compound  space group  system  functional  remark  result
an antiparallel bilayer of SnS2 sliding from AbC AcB to AbC BaC stacking  -  under a vertical pressure of 1 GPa, sites lettered from the bottom, anions in capitals  DFT (LDA)  not checked against measurements  energy per unit length of a shear soliton (FK model) 1.028 eV/nm; tensile domain wall energy (Frenkel-Kontorova model) 1.667 eV/nm; tensile domain-wall width w from the Frenkel-Kontorova (FK) model 4.23 nm
the reaction SiH2I2* → SiHI2* + H* on Si-terminated hexagonal MoSi2(10-11)  -  -  rev-vdW-DF2  the saddle is mainly another motion than the bond's breaking; further bonds break past the saddle  length of the breaking Si-H bond in the transition state 1.52 Å; transition-state imaginary-mode wavenumber with immobile slab atoms, sign dropped 14 cm⁻¹; q_ads(TS), net Bader charge -0.02 e; zero-point energy contribution to the forward activation barrier -0.04 eV
one ruthenium atom replacing silicon in the outermost plane of the silicon-terminated (111) face of TiSi2 in the C54 structure  -  unit cell with a < b < c  RPBE on rescaled rev-vdW-DF2 geometries  the same calculation in rev-vdW-DF2 missed its lab check on pure metals; the clean surface is partly reconstructed  Ru-for-Si substitution energy vs. solid ruthenium and silicon 0.87 eV; segregation energy ΔE_seg referenced to a like site 4.4 Å beneath the surface (negative values favour this site) -0.08 eV
amorphous InGaZnO4 of low density (5.24 g/cm³)  -  O atom (bonded to 3 In and 1 Zn; to 2 In and 1 Zn without the defect; 3.29 Å from the defect) at interstitial H (charge -1; as H on metal; nearest metals Zn at 1.6 Å, In at 2.0 Å, Ga at 2.9 Å, Ga at 3.1 Å and In at 3.3 Å)  HSE06 on r2SCAN geometries  such values missed their lab check; a learned potential made the glass; usually not the lowest form at this charge  nuclear quadrupole coupling constant C_Q of ¹⁷O -3.66 MHz
loss of one F atom from adsorbed Zn(C2H5)F to the W(110) surface, leaving Zn(C2H5)* and F*  -  -  r2SCAN+rVV10//rev-vdW-DF2  this method puts whole depositions too far uphill; an adsorbate has partly split  surface reaction energy ΔE, each adsorbate in its own cell -0.20 eV
Be-doped InAs (F-43m, 6.6×10²⁰ cm⁻³, 3.7% of In sites substituted)  -  periodically repeated neutral impurity, at the pure host's r2SCAN+rVV10 lattice constants, SOC not included  HSE06 on r2SCAN geometries  this method missed its lab check  theoretical bandgap shift of the undoped host with the same number of holes and a uniform compensating background -0.012 eV; shift of the absorption edge to higher energy in the dopant-free host with the same number of holes in jellium 0.408 eV; conductivity effective mass of the undoped host with an equal hole concentration in jellium 0.455 m₀; unscreened plasma energy of the pristine host with as many holes and a uniform compensating background charge 1.41 eV
HCl-covered InP(110) (8.2 HCl/nm², initially bare)  -  removal of one surface atom as PCl3(g), 1.47 nm^2 surface supercell  r2SCAN+rVV10  not checked against measurements; a rebuilt layer, which a real surface needn't reach; an upper bound  E_rem, lowest value among the sites found, any ligands sourced from the surface 4.61 eV
oxygen vacancy in amorphous In–Ga–O (In:Ga = 3:1)  -  sample #2, 180 atoms  DD-PBE0  a learned potential made the glass; not checked against measurements  activation energy for long-range migration out of the deepest trap site, charge +2 1.76 eV
diamond (C)  -  substitutional Zr  G₀W₀@r2SCAN + r2SCAN relaxation energies  less sure for a partly filled d or f shell; the host's gap may be too narrow; not converged with the cell's size; not checked against measurements  (1+/0) defect level above the top of the valence band 0.79 eV; acceptor ionization energy (0/1−) 5.13 eV
gas-phase abstraction from GeH4 by CH3 to form GeH3 and CH4  -  -  PBE0-D3(BJ)//ωB97X-D3(BJ)  -  ΔrH(298 K) -81.7 kJ mol⁻¹
decomposition of adsorbed SiH3N(C(CH3)(NCH(CH3)2))(CH(CH3)2) to adsorbed N,N'-diisopropylacetamidinate and adsorbed SiH3 on the silicon-terminated (111) surface of NiSi2  -  iPr-amd: N,N'-diisopropylacetamidinate  rev-vdW-DF2  not checked against measurements  surface reaction energy ΔE, each adsorbate in its own cell -1.09 eV
wurtzite AlN  -  substitutional Sn on the Al site, charge -1, atom: N with 3 Al at 1.84 to 1.87 Å and 1 Sn at 2.16 Å, 2.2 Å from the defect  HSE06 ΔSCF on r2SCAN geometries  such values missed their lab check  N 1s core-electron binding energy shift (ΔCEBE) relative to the pristine lattice -0.96 eV
Rh  Fm-3m, no. 225  free-standing 0.66 nm thick (111) film, 3 atomic planes, ordered array of 8 O adatoms per nm² on the upper surface  DFT-r2SCAN  magnetic here, unlike the bulk, perhaps spuriously; functionals differ widely on its moments  maximum atomic magnetic moment 0.87 Bohr magnetons; minimum local magnetic moment (negative if antiparallel to the largest) 0.00 Bohr magnetons; summed site magnetic moments Σm_i per 7-atom cell 3.13 Bohr magnetons
amorphous In-Zn oxide (In:Zn = 1:3)  -  In atom (bonded to 5 O; 3.69 Å from the defect) at an O vacancy (charge 0; the missing O was bonded to 1 In and 3 Zn; nearest metals Zn at 1.7 Å, In at 1.9 Å, Zn at 2.1 Å, Zn at 2.4 Å and Zn at 3.2 Å)  HSE06 on r2SCAN geometries  such values missed their lab check, which had only other elements; a learned potential made the glass; it may ionize in a larger cell  ¹¹⁵In quadrupolar coupling constant C_Q 183 MHz
amorphous GaZnO_x (Ga/Zn = 5/1)  -  Ga atom (with a share of the trapped electrons; neighbours O at 1.91, 1.91 and 1.92 Å; nearest metal Ga at 2.48 Å; 2.0 Å from the defect) at an O vacancy holding one H (charge -1; as H on metal; the missing O was bonded to 3 Ga; nearest metals Ga at 1.3 Å, Ga at 2.0 Å, Ga at 2.4 Å, Ga at 3.0 Å and Ga at 3.5 Å)  HSE06 ΔSCF on r2SCAN geometries  not checked against measurements; a learned potential made the glass; metals trap two of the electrons, and in HSE06 such forms are almost never as stable as charge +1; without the cell's charged background, about 0.2 eV higher per unit of positive charge  Ga 2p core-level binding energy shift relative to the Ga average in the defect-free film -0.73 eV
gaseous WH6⁻  -  doublet, anion of: tungsten hexahydride  ωB97X-D3(BJ)  -  zero-point energy 1.016 eV; lowest vibrational frequency in the harmonic approximation 258 cm⁻¹; harmonic wavenumber of the highest-frequency mode 1960 cm⁻¹
gas-phase reaction Zn(iPr-amd)(C2H5) → Zn(iPr-amd) + C2H5  -  iPr-amd: N,N'-diisopropylacetamidinate  ωB97M-V//PBE0-D3(BJ)  not checked against measurements  ΔrH(298 K) 287.3 kJ mol⁻¹
non-crystalline Al2SiO5  -  reaction Si-O + HF → Si-F + H-O of one molecule with one Si-O bond, for one representative 1.63 Å Si–O bond, attacked Si coordinated by 4 O, leaving O by 2 Si, Si–O–Si angle 170°  rev-vdW-DF2 on r2SCAN+rVV10 geometries  not checked against measurements; a learned potential made the glass; other bonds change too; the search is unsure in glasses with a metal  E(pre-reaction complex) − E(empty glass) − E(free molecule) -0.41 eV
Mo(HCl)(NH2)Cl2 on β-Mo2N(001) with both Mo and N atoms in the terminating layer  -  -  r2SCAN+rVV10//rev-vdW-DF2  the same calculation in rev-vdW-DF2 missed its lab check; some starts fell apart, so it may be short-lived  formation energy ΔEf with respect to solid molybdenum and gaseous HCl, NH3 and H2 -4.82 eV
amorphous In-Ga-Zn oxide (In:Ga:Zn = 2:2:1)  -  O atom (bonded to 1 In, 1 Ga and 1 Zn at 1.81 to 2.11 Å), defect-free, quenched sample 1  LAK on r2SCAN geometries  such values missed their lab check; a learned potential made the glass  nuclear quadrupole coupling constant C_Q of ¹⁷O 5.64 MHz
decomposition IrH(PF3)3* → Ir(PF3)3* + H* over Si-terminated IrSi(011), indexed with b < a < c  -  -  harmonic transition-state theory on RPBE//rev-vdW-DF2  -  200 °C forward rate constant, log10(k/s⁻¹) 12.9; 300 °C forward rate constant, log10(k/s⁻¹) 12.9; 400 °C forward rate constant, log10(k/s⁻¹) 13.0; base-10 logarithm of the per-site reverse rate constant in s⁻¹ at 300 °C and unit coverages 9.9
amorphous HfO2 with 6.7 OH per 100 Å² of surface  -  inhibitor layer of butanethiol (bound by BuSH + OH* → C4H9S* + H2O), 1.19 nm² supercell, coverage of 0.8 molecules/nm²  r2SCAN+rVV10  one patch of a glass that a learned potential made  van der Waals footprint of the molecules as a fraction of the surface area 0.28; diameter of the largest pinhole in the layer 7.2 Å; average elevation of the molecules' outermost atoms above the surface 2.8 Å
B2 TlCa  -  relaxed using the r2SCAN functional  PBEsol + Boltzmann transport with a constant relaxation time  the same calculation in r2SCAN missed its lab check on Hall coefficients for a constant mean free path  normal Hall coefficient at 295 K (low field, negative for n-type conduction) 0.454 ×10⁻¹⁰ m³/C
amorphous In-Ga-Zn oxide (In:Ga:Zn = 3:2:1)  -  In atom (neighbours O at 2.15, 2.18, 2.24, 2.24, 2.24 and 2.27 Å; nearest metal Ga at 3.16 Å; 5.03 Å from the defect) at an O vacancy holding one H (charge 0; as H on metal; the missing O was bonded to 1 In, 2 Ga and 1 Zn; nearest metals In at 1.8 Å, Ga at 2.0 Å, Zn at 2.2 Å, Ga at 2.5 Å and Ga at 3.5 Å)  HSE06 on r2SCAN geometries  not checked against measurements; a learned potential made the glass; it may ionize in a larger cell; this method's Ga and In couplings were 30 to 70% too small in two measured radicals; the isotropic part lacks core polarization; this form is never the stable one in HSE06  ¹¹⁵In hyperfine tensor average (Axx + Ayy + Azz)/3 69.7 MHz; principal hyperfine parameter Aii of ¹¹⁵In (smallest in magnitude) 67.5 MHz; middle eigenvalue of the In-115 hyperfine matrix (ordered by magnitude) 67.8 MHz; ¹¹⁵In A-tensor principal value (largest by absolute value) 73.8 MHz